Relaxed structures from a DFT study of interstitial C at the threading mixed (a+c) dislocation in AlN (P63mc)

They can include metastable forms and reference structures, such as a clean host or a free molecule. Learned potentials proposed many of the starting structures, and made any amorphous part.

The defect in the dipole's cell (Al336CN336, charge +2), relaxed in r2SCAN:
673
Lattice="18.421 -18.8895 1.8583 18.7425 18.8895 -2.6399 0 0 9.9566" pbc="T T T"
N 22.89 11.659 -1.554
N 16.702 11.75 -1.478
Al 27.477 7.273 -1.384
N 19.826 11.702 -1.435
N 15.289 14.51 -1.373
Al 25.934 9.867 -1.269
N 18.456 14.422 -1.258
N 21.548 14.378 -1.291
Al 24.425 7.221 -1.077
Al 13.499 9.942 -1.146
Al 26.025 4.601 -1.029
Al 15.11 7.205 -1
Al 22.87 9.878 -1.005
Al 24.457 12.526 -1.027
N 17.29 17.148 -0.974
N 20.378 17.097 -0.984
Al 18.255 7.217 -0.888
Al 21.361 7.207 -0.914
Al 16.653 9.923 -0.945
Al 19.783 9.898 -0.898
Al 15.137 12.655 -0.937
Al 27.765 2.089 -0.758
Al 16.831 4.516 -0.8
Al 19.948 4.521 -0.772
Al 23.017 4.527 -0.842
Al 18.297 12.6 -0.803
Al 21.402 12.572 -0.832
Al 24.805 1.859 -0.67
Al 34.581 0.975 -0.637
Al 18.673 1.819 -0.58
Al 21.751 1.82 -0.602
Al 16.949 15.325 -0.608
Al 20.063 15.282 -0.586
Al 31.683 1.182 -0.457
Al 23.579 -0.884 -0.38
Al 26.646 -0.802 -0.386
Al 29.609 -0.516 -0.44
N 31.946 4.726 -0.264
Al 18.902 18.005 -0.28
Al 25.453 -3.566 -0.097
Al 9.442 0.453 -0.079
N 30.394 -4.28 -0.001
Al 6.556 0.777 0.049
Al 33.467 3.731 -0.043
N 7.102 4.419 -0.016
Al 28.656 -3.496 0.15
Al 3.507 0.864 0.058
Al 27.191 -6.247 0.199
Al 13.18 -3.683 0.23
N 8.841 7.108 0.307
Al 5.441 3.539 0.386
N 28.954 4.728 0.367
N 10.38 4.275 0.48
N 27.446 7.267 0.497
N 10.412 9.93 0.468
Al 30.361 -6.137 0.564
N 8.717 -4.664 0.628
Al 8.627 3.436 0.601
Al 30.531 3.845 0.565
N 25.896 9.885 0.617
Al 11.769 -6.366 0.708
Al 7.203 6.211 0.703
N 11.969 7.124 0.657
N 7.171 -7.274 0.787
N 26.06 4.561 0.849
N 24.415 7.213 0.808
N 13.522 9.955 0.771
N 32.601 -1.591 0.889
Al 29.028 6.454 0.949
N 15.127 7.198 0.913
N 22.848 9.89 0.887
N 24.408 12.561 0.861
Al 10.258 -9.006 0.98
Al 10.272 -3.867 0.994
N 13.68 4.414 0.963
N 23.046 4.509 1.05
Al 10.367 6.127 1.045
N 18.268 7.212 1.015
N 21.365 7.202 0.981
N 16.662 9.932 0.963
N 19.776 9.908 1.001
N 15.153 12.682 0.973
Al 32.22 -3.426 1.092
N 27.993 1.988 1.086
N 16.855 4.497 1.108
N 19.974 4.507 1.128
Al 27.47 9.03 1.055
N 18.282 12.624 1.1
N 21.368 12.598 1.065
Al 8.743 -6.408 1.2
N 5.815 -4.575 1.158
N 24.882 1.828 1.22
Al 11.94 8.975 1.203
N 34.545 1.015 1.26
N 12.502 1.61 1.325
N 15.608 1.762 1.311
N 18.704 1.801 1.322
N 21.794 1.803 1.297
Al 25.979 6.361 1.319
N 20.008 15.32 1.315
N 16.903 15.359 1.297
N 29.554 -0.479 1.386
N 31.538 1.267 1.352
Al 27.643 3.793 1.424
Al 13.558 6.259 1.419
Al 24.404 8.992 1.372
Al 13.522 11.783 1.369
N 7.788 -1.968 1.49
N 20.528 -0.909 1.532
N 23.61 -0.899 1.518
N 26.669 -0.828 1.498
Al 12.163 3.439 1.538
Al 22.922 6.311 1.545
Al 15.077 9.024 1.461
Al 21.328 8.993 1.55
Al 22.906 11.656 1.535
N 4.718 -1.837 1.596
N 11.316 -1.338 1.625
N 14.353 -0.998 1.631
N 17.442 -0.921 1.567
Al 34.259 -0.817 1.598
Al 24.607 3.638 1.643
Al 16.713 6.316 1.596
Al 19.834 6.314 1.632
Al 18.219 9.016 1.579
Al 16.691 11.729 1.593
Al 19.825 11.689 1.644
N 18.846 18.049 1.617
N 22.331 -14.385 1.71
N 19.219 -14.336 1.727
Al 7.379 -3.748 1.721
N 22.351 -3.618 1.738
Al 15.321 3.582 1.715
Al 15.264 14.456 1.692
N 19.249 -3.617 1.755
N 25.485 -3.585 1.809
Al 31.309 -0.564 1.819
N 9.414 0.485 1.784
Al 18.447 3.614 1.774
Al 21.542 3.613 1.751
N 33.415 3.75 1.81
Al 18.44 14.39 1.817
Al 21.537 14.356 1.792
Al 18.872 -17.985 1.946
N 16.172 -14.267 1.885
N 20.937 -11.684 1.874
N 24.085 -11.731 1.933
N 22.554 -9.017 1.938
N 20.944 -6.317 1.879
N 24.072 -6.317 1.922
N 16.178 -3.637 1.862
N 6.562 0.817 1.938
Al 23.367 0.916 1.936
Al 26.483 1.001 1.86
N 17.841 -11.644 1.974
N 19.434 -8.992 1.96
N 17.846 -6.311 1.961
Al 4.387 -3.645 1.971
N 28.666 -3.453 2.027
Al 14.128 0.832 2.006
N 3.518 0.894 1.956
Al 17.196 0.896 1.988
Al 20.278 0.905 1.973
Al 29.677 1.553 1.983
N 16.346 -8.981 2.13
N 25.7 -9.019 2.063
N 27.223 -6.249 2.108
N 13.154 -3.762 2.098
Al 33.131 1.969 2.075
Al 17.285 17.11 2.097
Al 20.361 17.068 2.092
Al 20.749 -15.295 2.213
N 14.772 -11.601 2.242
N 14.782 -6.344 2.183
Al 19.017 -1.805 2.208
Al 22.099 -1.802 2.185
Al 25.187 -1.76 2.198
Al 28.271 -1.618 2.196
Al 11.175 0.52 2.17
Al 17.692 -15.253 2.299
Al 15.947 -1.826 2.28
Al 9.48 -1.479 2.325
Al 6.34 -1.018 2.272
Al 3.24 -0.927 2.328
N 5.459 3.574 2.293
Al 22.483 -12.614 2.426
Al 20.816 -4.508 2.379
Al 23.936 -4.497 2.406
Al 12.898 -1.971 2.39
N 30.393 3.575 2.379
Al 19.385 -12.576 2.453
Al 20.989 -9.9 2.514
N 13.273 -8.972 2.452
Al 19.409 -7.198 2.526
Al 22.51 -7.21 2.499
N 30.41 -6.119 2.486
Al 17.742 -4.507 2.452
N 8.64 3.44 2.491
Al 16.328 -12.523 2.642
Al 17.907 -9.874 2.62
Al 24.111 -9.927 2.56
Al 25.65 -7.193 2.609
N 11.718 -6.346 2.587
Al 27.113 -4.409 2.562
Al 8.195 1.595 2.645
N 7.229 6.23 2.612
N 11.733 -11.588 2.684
Al 16.348 -7.201 2.692
Al 14.72 -4.551 2.651
Al 5.119 1.744 2.652
Al 2.046 1.801 2.658
Al 27.251 -9.942 2.757
N 10.144 -3.666 2.767
Al 31.929 4.536 2.76
N 28.987 6.31 2.828
Al 14.847 -9.847 2.882
N 10.208 -8.994 2.862
Al 28.801 -7.116 2.875
N 27.434 8.966 2.937
Al 13.3 -7.202 3.011
N 32.171 -3.417 2.979
Al 7.107 4.378 3.047
N 10.422 6.13 2.968
Al 13.312 -12.45 3.068
N 8.687 -6.363 3.079
Al 11.704 -4.553 3.1
Al 30.444 -4.3 3.094
N 11.975 8.969 3.119
N 25.937 6.312 3.202
Al 11.794 -9.836 3.273
N 27.559 3.683 3.295
N 13.585 6.247 3.33
N 24.373 8.967 3.26
N 13.544 11.803 3.285
N 12.144 3.45 3.431
N 22.892 6.283 3.439
Al 8.813 7.092 3.367
N 15.093 9.027 3.372
N 21.311 8.986 3.446
N 22.89 11.658 3.424
Al 10.264 -7.24 3.451
N 34.214 -0.772 3.494
N 24.559 3.593 3.534
Al 29.171 4.557 3.508
N 16.71 6.304 3.501
N 19.815 6.297 3.532
N 18.216 9.019 3.483
Al 10.383 9.914 3.529
N 19.824 11.704 3.544
N 16.698 11.758 3.502
N 7.278 -3.666 3.587
N 15.301 3.562 3.622
N 21.503 3.581 3.649
Al 10.424 4.299 3.565
Al 27.498 7.223 3.585
N 15.277 14.535 3.612
Al 8.833 -4.622 3.745
N 31.292 -0.559 3.674
N 18.417 3.588 3.677
Al 11.951 7.128 3.717
Al 25.939 9.854 3.71
N 18.453 14.429 3.722
N 21.547 14.379 3.688
N 18.87 -17.953 3.845
N 23.319 0.878 3.835
N 26.413 0.947 3.756
Al 13.499 9.945 3.833
Al 7.216 -7.25 3.887
N 4.316 -3.599 3.864
N 14.101 0.796 3.902
N 17.161 0.861 3.888
N 20.237 0.87 3.873
N 29.528 1.322 3.86
N 33.051 2.019 3.941
Al 26.063 4.588 3.937
Al 24.432 7.214 3.9
Al 32.65 -1.675 3.995
N 11.155 0.55 4.046
Al 13.656 4.454 4.024
Al 15.111 7.206 3.978
Al 16.651 9.927 4.033
Al 22.871 9.876 3.973
Al 24.459 12.522 3.952
Al 15.132 12.666 4.041
N 20.378 17.099 3.994
N 17.287 17.166 4.005
N 20.755 -15.27 4.115
N 18.978 -1.84 4.107
N 22.065 -1.835 4.086
N 25.16 -1.8 4.101
N 28.236 -1.685 4.093
Al 23.028 4.524 4.133
Al 18.255 7.219 4.09
Al 21.362 7.207 4.064
Al 19.782 9.9 4.08
Al 21.402 12.572 4.147
N 17.676 -15.23 4.195
N 15.906 -1.868 4.176
N 9.423 -1.38 4.227
N 6.277 -0.964 4.175
N 3.177 -0.879 4.228
Al 27.846 2.023 4.184
Al 16.831 4.516 4.178
Al 19.951 4.521 4.206
Al 18.295 12.605 4.176
N 19.374 -12.562 4.35
N 22.49 -12.592 4.328
Al 5.828 -4.596 4.256
N 17.699 -4.54 4.347
N 20.789 -4.531 4.279
N 23.925 -4.518 4.313
N 12.879 -2.028 4.269
Al 34.518 0.96 4.35
Al 31.416 1.236 4.259
Al 24.824 1.851 4.294
N 20.98 -9.894 4.414
N 19.382 -7.21 4.422
N 22.502 -7.217 4.403
Al 29.578 -0.536 4.414
Al 12.503 1.674 4.395
Al 15.588 1.791 4.386
Al 18.674 1.819 4.397
Al 21.755 1.82 4.373
Al 16.947 15.338 4.37
Al 20.063 15.283 4.393
N 16.299 -12.521 4.529
N 17.879 -9.876 4.512
N 24.121 -9.92 4.468
N 25.663 -7.202 4.522
N 14.658 -4.593 4.536
N 27.119 -4.442 4.478
N 8.141 1.659 4.536
Al 17.407 -17.043 4.58
N 16.3 -7.226 4.582
Al 7.737 -2.042 4.59
Al 17.42 -0.898 4.644
Al 20.499 -0.893 4.609
Al 23.576 -0.881 4.597
Al 26.643 -0.807 4.586
N 1.985 1.844 4.557
N 5.069 1.791 4.551
N 27.28 -9.948 4.674
Al 4.691 -1.869 4.674
Al 11.288 -1.216 4.72
Al 14.337 -0.956 4.707
N 31.817 4.589 4.654
Al 18.904 18.007 4.701
Al 19.261 -14.37 4.812
Al 22.356 -14.414 4.785
N 14.796 -9.884 4.771
N 28.837 -7.124 4.794
Al 19.23 -3.601 4.833
Al 22.324 -3.604 4.811
N 13.243 -12.547 4.94
N 13.239 -7.245 4.895
Al 16.173 -3.612 4.947
Al 25.451 -3.57 4.877
Al 9.441 0.453 4.9
Al 33.419 3.702 4.859
Al 16.234 -14.309 4.993
Al 20.954 -11.696 4.953
Al 24.082 -11.745 5.002
Al 19.444 -8.99 5.042
Al 22.548 -9.016 5.013
Al 17.848 -6.3 5.045
Al 20.933 -6.307 4.956
Al 24.049 -6.308 4.995
N 11.619 -4.639 4.969
N 30.394 -4.264 4.986
Al 6.553 0.778 5.027
Al 3.501 0.865 5.036
N 7.1 4.419 4.963
Al 17.875 -11.658 5.06
Al 25.679 -9.025 5.131
Al 28.639 -3.477 5.109
N 11.742 -9.896 5.154
Al 16.369 -8.985 5.222
Al 27.189 -6.249 5.177
Al 13.178 -3.686 5.21
N 10.206 -7.288 5.331
Al 14.8 -6.324 5.279
N 8.841 7.108 5.285
Al 14.822 -11.649 5.353
Al 5.438 3.539 5.364
N 29.113 4.523 5.432
N 10.411 9.928 5.446
Al 13.313 -8.989 5.547
Al 30.36 -6.13 5.54
N 10.379 4.275 5.458
N 27.468 7.212 5.463
N 8.716 -4.67 5.606
Al 8.625 3.436 5.578
N 11.969 7.124 5.635
N 25.908 9.867 5.594
Al 11.768 -6.374 5.687
Al 7.201 6.211 5.681
N 13.522 9.956 5.749
Al 11.802 -11.631 5.791
N 7.172 -7.281 5.767
Al 30.659 3.6 5.789
N 26.058 4.561 5.818
N 24.421 7.208 5.788
N 24.412 12.554 5.839
N 32.622 -1.543 5.914
N 13.679 4.414 5.941
Al 29.052 6.358 5.862
N 15.127 7.199 5.891
N 16.66 9.935 5.94
N 22.851 9.887 5.865
Al 10.261 -9.022 5.964
Al 10.271 -3.874 5.974
N 23.042 4.51 6.026
Al 10.367 6.127 6.023
N 18.267 7.214 5.993
N 21.365 7.203 5.96
Al 27.482 8.993 6.018
N 19.777 9.909 5.979
N 21.369 12.597 6.043
N 15.147 12.692 5.95
N 5.815 -4.578 6.137
Al 32.202 -3.402 6.082
N 31.304 1.59 6.148
N 27.838 1.945 6.061
N 16.854 4.497 6.086
N 19.972 4.508 6.106
N 18.28 12.627 6.078
Al 8.744 -6.415 6.179
N 24.842 1.826 6.197
Al 11.94 8.975 6.181
N 29.571 -0.583 6.307
N 34.48 1.039 6.259
N 12.502 1.61 6.303
N 15.606 1.762 6.29
N 18.7 1.801 6.3
N 21.78 1.803 6.274
Al 25.985 6.352 6.295
Al 24.408 8.989 6.348
Al 13.52 11.784 6.347
N 20.007 15.32 6.293
N 16.899 15.367 6.273
Al 27.604 3.739 6.361
Al 13.557 6.259 6.397
Al 15.077 9.024 6.439
N 17.331 -17.003 6.479
N 7.788 -1.97 6.469
N 17.441 -0.921 6.545
N 20.527 -0.909 6.511
N 23.608 -0.9 6.498
N 26.668 -0.835 6.487
Al 12.162 3.438 6.517
Al 22.923 6.311 6.52
Al 21.328 8.994 6.528
Al 22.907 11.654 6.512
N 4.718 -1.838 6.574
N 11.315 -1.339 6.604
N 14.352 -0.999 6.609
Al 34.269 -0.801 6.602
Al 29.415 1.224 6.616
Al 24.597 3.638 6.614
Al 16.712 6.316 6.574
Al 19.834 6.315 6.61
Al 18.218 9.017 6.557
Al 16.689 11.732 6.57
Al 19.824 11.689 6.622
N 18.842 18.051 6.599
N 22.326 -14.386 6.689
N 19.208 -14.341 6.708
Al 7.379 -3.751 6.699
N 19.247 -3.619 6.733
N 22.35 -3.62 6.716
Al 31.318 -0.489 6.738
Al 15.32 3.582 6.693
Al 21.537 3.614 6.727
Al 15.259 14.465 6.671
N 16.176 -3.639 6.841
N 25.482 -3.592 6.786
N 9.414 0.484 6.762
Al 26.397 0.981 6.847
Al 18.445 3.614 6.751
N 33.337 3.808 6.759
Al 18.437 14.392 6.795
Al 21.537 14.355 6.771
Al 18.854 -17.987 6.922
N 16.156 -14.277 6.877
N 20.933 -11.686 6.853
N 24.084 -11.732 6.911
N 19.43 -8.995 6.939
N 22.552 -9.018 6.917
N 17.843 -6.315 6.94
N 20.942 -6.319 6.857
N 24.07 -6.32 6.901
Al 4.388 -3.647 6.95
N 6.56 0.817 6.917
N 3.513 0.894 6.933
Al 23.342 0.915 6.913
N 17.833 -11.65 6.952
N 25.699 -9.022 7.042
N 28.657 -3.466 7.009
Al 14.127 0.831 6.984
Al 17.193 0.895 6.967
Al 20.27 0.904 6.951
Al 33.062 2.021 7.02
N 16.337 -8.993 7.11
N 27.221 -6.255 7.087
N 13.153 -3.765 7.076
Al 11.174 0.52 7.149
Al 17.28 17.108 7.084
Al 20.359 17.066 7.071
Al 20.741 -15.296 7.191
N 14.756 -11.638 7.236
N 14.778 -6.349 7.162
Al 19.015 -1.807 7.186
Al 22.096 -1.805 7.163
Al 25.182 -1.773 7.174
Al 28.268 -1.648 7.182
Al 6.34 -1.019 7.25
Al 17.676 -15.262 7.277
Al 15.946 -1.828 7.258
Al 9.48 -1.48 7.303
Al 3.24 -0.927 7.306
N 5.455 3.574 7.271
Al 19.38 -12.579 7.43
Al 22.48 -12.615 7.404
N 13.267 -8.985 7.428
Al 17.741 -4.51 7.431
Al 20.815 -4.51 7.357
Al 23.933 -4.502 7.385
Al 12.898 -1.973 7.368
Al 20.987 -9.901 7.492
Al 24.109 -9.928 7.538
Al 19.407 -7.201 7.504
Al 22.508 -7.212 7.477
N 30.408 -6.121 7.461
Al 27.108 -4.419 7.539
N 8.638 3.439 7.468
Al 16.325 -12.535 7.626
Al 17.903 -9.879 7.598
Al 25.648 -7.196 7.587
N 11.717 -6.352 7.566
Al 14.719 -4.555 7.629
Al 8.195 1.595 7.623
Al 5.117 1.744 7.63
Al 2.041 1.802 7.635
N 7.228 6.23 7.59
N 11.736 -11.618 7.661
Al 27.25 -9.944 7.735
Al 16.344 -7.208 7.67
N 10.144 -3.67 7.745
N 30.424 3.616 7.723
N 28.969 6.39 7.743
N 10.214 -9.01 7.842
Al 14.837 -9.866 7.857
Al 28.8 -7.119 7.852
Al 32.047 4.693 7.872
N 10.422 6.13 7.946
N 27.429 8.988 7.904
Al 13.284 -12.54 7.996
Al 13.298 -7.212 7.988
N 32.149 -3.388 7.966
Al 7.106 4.378 8.025
N 8.69 -6.37 8.057
Al 11.704 -4.558 8.079
Al 30.424 -4.305 8.064
N 11.975 8.968 8.098
N 27.505 3.692 8.232
N 25.94 6.322 8.187
N 24.373 8.971 8.238
Al 11.796 -9.862 8.251
N 13.585 6.246 8.308
Al 8.812 7.092 8.346
N 13.544 11.798 8.264
Al 10.265 -7.251 8.428
N 12.144 3.45 8.409
N 22.89 6.284 8.416
N 15.094 9.025 8.35
N 21.312 8.986 8.424
N 34.207 -0.757 8.49
N 29.539 1.556 8.518
N 24.544 3.594 8.51
Al 10.425 4.299 8.543
Al 28.936 4.763 8.516
N 16.71 6.303 8.479
N 19.814 6.297 8.51
N 18.217 9.016 8.46
Al 10.383 9.913 8.508
N 7.279 -3.669 8.564
N 31.28 -0.416 8.617
N 15.3 3.562 8.6
N 21.498 3.58 8.627
Al 8.834 -4.628 8.723
C 30.237 2.699 8.739
N 18.416 3.588 8.655
Al 11.95 7.128 8.695
N 18.853 -17.95 8.822
N 4.318 -3.603 8.841
N 23.317 0.877 8.815
N 26.413 0.957 8.751
Al 7.221 -7.262 8.862
Al 32.611 -1.653 8.949
N 14.101 0.797 8.88
N 17.161 0.862 8.866
N 20.236 0.87 8.852
N 33.119 2.074 8.903
N 11.155 0.55 9.024
Al 13.655 4.453 9.002
N 20.747 -15.269 9.093
N 18.979 -1.84 9.085
N 22.067 -1.836 9.064
N 25.169 -1.797 9.076
N 28.274 -1.613 9.06
N 17.656 -15.227 9.172
Al 5.83 -4.6 9.233
N 12.88 -2.026 9.247
N 15.907 -1.867 9.154
N 9.425 -1.382 9.206
N 6.278 -0.966 9.152
N 3.177 -0.881 9.207
N 19.371 -12.561 9.327
N 22.489 -12.592 9.306
N 17.701 -4.538 9.324
N 20.79 -4.531 9.258
N 23.928 -4.516 9.292
N 20.98 -9.893 9.392
N 24.121 -9.92 9.446
N 19.383 -7.21 9.4
N 22.503 -7.216 9.381
Al 12.503 1.675 9.373
Al 15.588 1.792 9.364
N 16.296 -12.513 9.512
N 17.879 -9.874 9.49
N 25.664 -7.199 9.5
N 14.659 -4.589 9.513
N 27.126 -4.429 9.456
N 8.142 1.658 9.513
N 1.997 1.845 9.533
N 5.073 1.791 9.529
Al 17.394 -17.036 9.556
N 16.303 -7.219 9.559
Al 7.738 -2.045 9.567
Al 17.421 -0.897 9.622
Al 20.5 -0.893 9.588
N 14.798 -9.862 9.742
N 27.279 -9.948 9.652
Al 4.691 -1.871 9.652
Al 11.289 -1.215 9.698
Al 14.338 -0.955 9.684
Al 19.254 -14.368 9.789
Al 22.353 -14.414 9.763
N 28.837 -7.126 9.771
Al 19.232 -3.6 9.812
Al 22.324 -3.604 9.791
N 13.229 -12.504 9.884
Al 20.953 -11.696 9.931
N 13.241 -7.235 9.872
Al 20.934 -6.306 9.935
N 11.62 -4.634 9.947
Al 16.175 -3.609 9.925
Al 16.221 -14.302 9.959
Al 17.877 -11.655 10.041
Al 24.081 -11.745 9.98
Al 19.445 -8.988 10.02
Al 22.548 -9.016 9.991
Al 17.851 -6.297 10.023
Al 24.05 -6.306 9.974
N 11.746 -9.871 10.133
Al 25.679 -9.024 10.109
Al 16.373 -8.975 10.197
Al 14.825 -11.616 10.313
N 10.206 -7.276 10.307
Al 14.803 -6.318 10.256
Al 13.317 -8.973 10.525
Al 11.794 -11.594 10.764
N 17.367 -16.989 11.446
